[ωB97M(2)//PBE0-D3(BJ)] gas-phase reaction Ir(thd)(chd) + NH3 → Ir(NH2)(chd) + Hthd, chd: 1,3-cyclohexadiene, thd: 2,2,6,6-tetramethyl-3,5-heptanedionato (remark: not checked against measurements): 298 K reaction enthalpy = 113.6 kJ mol⁻¹
[r²SCAN ΔSCF on HSE06 geometries] (001)Si/SiO2 structure (model no. 2), Si atom (bonded to 1 O at 1.66 Å and 3 Si at 2.34 to 2.46 Å; 2.9 Å from the defect's centre; 2.0 Å into the Si from the interface) at interstitial H (charge 0; spin moment 1 μB; 0.1 Å into the Si from the interface) in a stack (remark: atoms' shifts narrowly missed their lab check; one small model of the interface; the mean of any spin-split line; the frozen core made Si's shifts 12% too large in test molecules): Si 2p CLS vs. the same atom with the defect absent = -0.03 eV
[ωB97X-D3(BJ)] the reactant complex of the gas-phase protolysis WF6 + (CH3)2NNH2 → W(CH3N(CH3)NH)F5 + HF, singlet: r_W–F (bond cleaved in the reaction) = 1.88 angstrom, Mayer bond order of the reaction's scissile W–F bond = 0.96, r_H–N (bond cleaved in the reaction) = 1.02 angstrom, Mayer bond order of the reaction's scissile H–N bond = 0.97, W–N distance (bond formed in the reaction) = 2.41 angstrom, Mayer bond order of the W–N bond formed in the reaction = 0.51
[hybrid DFT (HSE06)] wurtzite GaN co-doped with Sr (4.17% of cation sites) and Si (4.17% of cation sites), zero stress, one Ga44Sr2Si2N48 special quasirandom structure (SQS) (remark: not checked against measurements): kt² = 1.6 %
[DFT (r2SCAN)] amorphous multicomponent oxide with In, Ga and Zn cations in a mole ratio of 2:2:1, O atom (bonded to 2 Ga and 1 Zn; 3.13 Å from the defect) at interstitial H (charge -1; as a hydroxyl; nearest metals Zn at 2.4 Å, Ga at 2.5 Å, In at 2.5 Å, In at 3.0 Å and Ga at 3.2 Å) (remark: not checked against measurements; a learned potential made the glass; it may ionize in a larger cell; metals trap two of the electrons, and in HSE06 such forms are almost never as stable as charge +1; without the cell's charged background, about 0.2 eV higher per unit of positive charge; with the core hole its sign may differ): initial-state contribution to the O 1s binding energy shift from the average over O atoms in the defect-free film = -0.13 eV, change in the atom's initial-state O 1s binding energy on introducing the defect = 0.00 eV
[DFT (PBEsol)] iridium in Fm-3m, kink in the [011]-oriented step on the (100) surface, Ir atom with coordination number 9 (cutoff 3.25 Å) on the unreconstructed (11 -2 1) vicinal surface, kink spacing 8.1 Å, terrace width 9.9 Å: outward displacement from the bulk position normal to the vicinal surface = 0.00 angstrom, mean bond strain with respect to the bulk crystal = -0.7 %, occupied d-band center relative to the Fermi level = -3.15 eV
[ωB97X-D3(BJ)] the product complex of the gas-phase ligand exchange Pt(acac)2 + AlH(CH3)2 → PtH(acac) + Al(acac)(CH3)2, singlet; acac: acetylacetonate: r_Pt–O (bond cleaved in the reaction) = 3.30 angstrom, Mayer bond order of the reaction's scissile Pt–O bond = 0.05, r_Al–H (bond cleaved in the reaction) = 3.19 angstrom, Mayer bond order of the reaction's scissile Al–H bond = 0.00, Pt–H distance (bond formed in the reaction) = 1.55 angstrom, Mayer bond order of the Pt–H bond formed in the reaction = 0.98
[r²SCAN+rVV10] amorphous Si3N4 with 4.3 NH2 and 4.3 NH per 100 Å² of surface, reaction N-H* + Hf(NMe2)4 → N-Hf(NMe2)3* + HNMe2 (Hf(NMe2)4 = tetrakis(dimethylamido)hafnium) at a full inhibitor layer of hexafluoroacetylacetone (enol) (bound by Hhfac + NH2* → C5HO2F6* + NH3; 1.7 per nm²), 1.16 nm² supercell (remark: not checked against measurements; its edge-sharing tetrahedra may be unusually reactive; one patch of a glass that a learned potential made; the slab has a lower form): E_TS relative to the separated reactants = 1.13 eV, energy barrier with respect to the adsorbed state = 1.89 eV, transition-state destabilization by the inhibitor (positive if raised), inhibited minus uninhibited surface at their respective best sites = 2.04 eV, ΔE_r for non-interacting reactants going to non-interacting products = 1.44 eV
[HSE06 (partly with r²SCAN force constants) + T-matrix and Boltzmann transport] B3 aluminum arsenide, In replacing Al (In_{Al}), neutral point defects, number density 1·10²⁰ cm⁻³ (remark: the same calculation in r2SCAN missed its lab check): average phonon-defect scattering rate at 0.5 THz = 0.025 ns⁻¹, average phonon-defect scattering rate at 1 THz = 0.66 ns⁻¹, average phonon-defect scattering rate at 1.5 THz = 10 ns⁻¹, average phonon-defect scattering rate at 2 THz = 170 ns⁻¹, average phonon-defect scattering rate at 3 THz = 46 ns⁻¹, average phonon-defect scattering rate at 4 THz = 39 ns⁻¹
[harmonic transition-state theory on optB88-vdW//rev-vdW-DF2] CH2NH2* → CHNH2* + H* on Mo(110) (remark: the same calculation in rev-vdW-DF2 missed its lab check on barriers): log10 of the forward rate constant in s⁻¹ at 200 °C = 7.5, log10 of the forward rate constant in s⁻¹ at 300 °C = 8.5, log10 of the forward rate constant in s⁻¹ at 400 °C = 9.1, log10 of the reverse reaction rate per site in s⁻¹ at unit coverages and 300 °C = 5.1
[DFT (r2SCAN)] amorphous multicomponent oxide with In, Ga and Zn cations in a mole ratio of 2:1:1, O atom (bonded to 2 In, 1 Ga and 1 Zn; 2.88 Å from the defect) at interstitial H (charge +1; as a hydroxyl; nearest metals Zn at 2.4 Å, Ga at 2.5 Å, In at 2.6 Å, In at 2.7 Å and In at 2.7 Å) (remark: not checked against measurements; a learned potential made the glass; without the cell's charged background, about 0.2 eV higher per unit of positive charge; with the core hole its sign may differ): initial-state contribution to the O 1s binding energy shift from the average over O atoms in the defect-free film = 0.54 eV, change in the atom's initial-state O 1s binding energy on introducing the defect = 0.30 eV
[r²SCAN-D4/SMD//B3LYP-D4] Si-N bond scission by aqueous HF in Si(NH2)(OH)2-N(SiH3)2 (a model cluster for Si3N4), plus 3 explicit H2O, etchant conc. 1 M, proceeding associatively (remark: this method missed its lab check; the change with temperature is unreliable; probably overstates the barrier, as another protonated group would leave first; a lower path may exist; ωB97M-V's Si-N barriers are far below those from measured etch rates): base-10 logarithm of the per-bond Eyring rate in s⁻¹ at 80 °C and an etchant concentration of 1 mol L⁻¹ = 3.5
[r²SCAN+rVV10] Nb(110) with a terrace Cl density of 0.8 per nm², etch step *NbOCl2 + *Cl → NbOCl3(g) (the Nb is an adatom, and takes Cl from the terrace), 1.23 nm² surface cell: niobium-chlorine distance in the transition-state geometry, for the bond that forms = 3.11 angstrom, length of the shortest of 4 scissile Nb-Cl bonds in the transition-state geometry = 2.56 angstrom, Nb–Cl separation at the saddle point (longest of 4 bonds broken in the reaction) = 4.03 angstrom, lower-bound estimate of the imaginary harmonic frequency at the transition state = 112 cm^-1
[PBEsol on HSE06 geometries] diamond cubic Si in Fd-3m, interstitial Al, charge +2, spin 1/2, about Td symmetry, nucleus: Al with 10 Si at 2.48 to 2.77 Å, part of the defect and with the most spin (remark: another electronic state than HSE06's; not a gapped ground state in this method; the isotropic part lacks core polarization): isotropic component of the aluminum-27 hyperfine interaction = 1.06 MHz, ²⁷Al anisotropic hyperfine constant b (A∥ = a + 2b) = 0.00 MHz
[transition-state theory on rev-vdW-DF2//r²SCAN+rVV10] amorphous SiO2 with 4.1 Si-CH3 per nm², etch step (*O)2Si(CH3)2 + HF(g) + HF(g) → (*O)2SiF(CH3) + CH4(g) + HF(g) (HF replacing CH3, with a second HF as the proton's relay), at the Si that starts bonded to O at 1.64, O at 1.65, C at 1.84 and C at 1.85 Å, whose 1.85 Å bond breaks, 1.45 nm² cell (remark: r2SCAN+rVV10 missed its lab check on barriers; may include the release of crowding strain; one patch of a glass that a learned potential made; one site of one small amorphous model): common logarithm of the rate coefficient in s⁻¹ for crossing the barrier from the adsorbed state at 25 °C = -19.1, common logarithm of the rate coefficient in s⁻¹ for crossing the barrier from the adsorbed state at 250 °C = -6.0, common logarithm of the rate coefficient in s⁻¹ for crossing the barrier from the adsorbed state at 600 °C = 1.0
[CCSD(T)//ωB97X-D3(BJ)] gas-phase dissociation Rh(chd) → Rh + chd, chd: 1,3-cyclohexadiene (remark: not checked against measurements; some of this molecule's thresholds have a large triples correction; a ground state's spin is unsure; an atom's spin-orbit lowering may be too small): bond cleavage energy at 0 K = 2.13 eV
[LDA on r²SCAN+rVV10 geometries] La_Hf–V_O pair at the 180° (010) DW in polar o-phase HfO2 (Pca2_1), X_2^- mode changes sign across the DW, polar layers unshifted (locally Pbca), q = +1, pair at (0, 0, 0) and (-0.25, -0.25, -0.25) in the nonpolar reference cell, O_3c site, 1 pair/53 Å² of DW, DW motion by O shifts across the cation plane (remark: not checked against measurements; the defect changes its form as the wall passes; a layer can be half reversed, so the wall's places are only nominal; uncorrected for its images' field, which can attract the wall): E_a for the wall step through the defect, easier direction = 0.634 eV, E_a for the wall step through the defect, harder direction = 1.777 eV, E_a for domain-wall motion past the defect (overall, easy direction) = 0.929 eV, overall DW propagation barrier across the defect site (harder direction) = 2.076 eV
[r²SCAN-D4//ωB97X-D3(BJ)] the gas-phase dissociative ionization e⁻ + AlFCl2 → AlCl2 + F⁺ + 2 e⁻ (remark: not checked against measurements): 0 K thermochemical limit for the reaction = 23.98 eV
[r²SCAN+rVV10] Ta-doped monoclinic HfO2 (P21/c) with 12.5% of cation sites doped and charge-compensating cation vacancies on 3.12% of cation sites, zero stress, one Hf27Ta4O64 special quasirandom structure (SQS) (remark: not checked against measurements): energy relative to the polar orthorhombic Pca2_1 phase = -50.6 meV per formula unit
[DFT (r2SCAN)] Ni at the Σ5 (210)[001] symmetric tilt grain boundary in fcc Ag, one solute atom per 0.75 nm² (remark: not checked against measurements): surface binding energy of the solute relative to a substitutional site in bulk Ag, negative for binding, at the most stable site on either fracture surface = -0.09 eV
[transition-state theory on optB88-vdW//r²SCAN+rVV10] bare Ru(0001), tetrakis(dimethylamido)hafnium adsorbed on a full inhibitor layer of C6H6 (bound by C6H6 → C6H6*; 2.5 per nm²), less one molecule per cell,, 1.57 nm² cell (remark: not checked against measurements; the inhibitors move aside, over an unknown barrier; with estimated vibrations): log10 of the rate constant for non-dissociative desorption in s⁻¹ at 150 °C = 11.1
[PBEsol on r²SCAN+rVV10 geometries] the 180° domain wall on (11-20) in wurtzite Al0.750Y0.250N, the armchair inversion boundary, one random arrangement of 240 sites (remark: not checked against measurements): DW energy = 218 mJ/m²
[ωB97M-V//PBE0-D3(BJ)] the gas-phase reaction GeCl2(NH3) → GeCl2 + NH3 (remark: not checked against measurements): bond strength as the dissociation enthalpy at T = 298 K = 83.8 kJ mol⁻¹, reaction free energy at 298 K and 1 bar = 44 kJ mol⁻¹, reaction free energy at 500 K and 1 bar = 17 kJ mol⁻¹, reaction free energy at 700 K and 1 bar = -10 kJ mol⁻¹
[HSE06 (relaxed in HSE06)] O_i defect in amorphous In-Zn oxide, cation ratio In:Zn = 1:2, at a site where it rests at charge 0 as a peroxide ion, with O bonded to Zn at 1.94 Å, In at 2.29 Å, In at 2.55 Å, and O bonded to Zn at 1.99 Å, In at 2.18 Å, Fermi level at the conduction band minimum, against ½O2 (remark: a learned potential made the glass; not checked against measurements, and a related check on crystals missed; one site in one model): energy required to form the defect in charge state 0 = 0.95 eV, energy required to form the defect in charge state -2 = -1.36 eV
[r²SCAN+rVV10] ZB GaN containing 50% scandium (cation basis), zero stress, one Ga24Sc24N48 special quasirandom structure (SQS) (remark: not checked against measurements): energy referenced to the wurtzite polymorph = 105.8 meV per formula unit
[DFT (r2SCAN)] amorphous InGaZnO4 of low density (5.24 g/cm³), O atom (bonded to 3 Ga; to 3 Ga and 1 Zn without the defect; 1.67 Å from the defect) at interstitial H (charge -1; as a hydroxyl; nearest metals In at 2.6 Å, In at 2.6 Å, Ga at 2.7 Å, Ga at 2.8 Å and In at 2.8 Å) (remark: not checked against measurements; a learned potential made the glass; metals trap two of the electrons, and in HSE06 such forms are almost never as stable as charge +1; without the cell's charged background, about 0.2 eV higher per unit of positive charge; with the core hole its sign may differ): initial-state contribution to the O 1s binding energy shift from the average over O atoms in the defect-free film = 0.14 eV, change in the atom's initial-state O 1s binding energy on introducing the defect = -0.74 eV
[ωB97M-V//ωB97X-D3(BJ)] gaseous AlCl(OMe), name: chloro(methoxo)aluminium: weight of Al-centered 3s orbitals in the relaxed anion's excess-electron orbital = 54 %, weight of Al-centered 3p orbitals in the relaxed anion's excess-electron orbital = 23 %, weight of Cl-centered 3p orbitals in the relaxed anion's excess-electron orbital = 12 %, contribution from outside the free atoms' occupied shells to the extra electron's orbital in the optimised anion = 5 %, rms radius of the anion orbital holding the extra electron after geometry relaxation = 1.9 angstrom
[r²SCAN+rVV10] polar Pca2₁ phase of ZrO2 with 6.25 cat.% Y and compensating vacancies on 1.56% of O sites, (111) epitaxial film, +1% biaxial strain, alloy modeled by one Zr30Y2O63 SQS, polarization reversal of 32 formula units along the lowest path found without constraints (remark: not checked against measurements): activation barrier for ferroelectric switching = 21.9 meV per formula unit
[HSE06-D3(BJ)//r²SCAN+rVV10 with a ωB97M-V cluster correction] otherwise H-passivated 4H-SiC(000-1), reaction C2H2(g) → C2H2* (addition to dangling bonds; one C atom bonds to the bare site) at a bare C atom, with an H-terminated C neighbour, 0.98 nm² supercell (remark: not checked against measurements): adsorption energy before reaction (negative if bound) = -0.25 eV, reaction energy from separated reactants to product = -1.27 eV
[r²SCAN-D4//ωB97X-D3(BJ)] reaction WHCl5(g) + e⁻ → WHCl4⁺(g) + Cl⁻(g) + e⁻ (remark: not checked against measurements): 0 K thermochemical limit for the reaction = 6.81 eV
[r²SCAN+rVV10] wurtzite AlN co-doped with Zn (8.33% of cation sites) and Si (8.33% of cation sites), (0001) film, biaxial strain ε = -1%, one quasi-random cation arrangement in an Al40Zn4Si4N48 cell: average Born effective charge of Al perpendicular to the c axis = 2.56 e, Z*_33(Al), mean, with axis 3 along c = 2.69 e, average Born effective charge of Zn perpendicular to the c axis = 1.71 e, Z*_33(Zn), mean, with axis 3 along c = 1.88 e, average Born effective charge of Si perpendicular to the c axis = 3.08 e, Z*_33(Si), mean, with axis 3 along c = 3.33 e
[optB88-vdW//rev-vdW-DF2] bond cleavage in Ta(NH)I2* yielding TaNI2* + H* on ε-TaN(10-11) terminated by N atoms (remark: the same calculation in rev-vdW-DF2 missed its lab check): forward activation barrier from the adsorbed reactant = 1.08 eV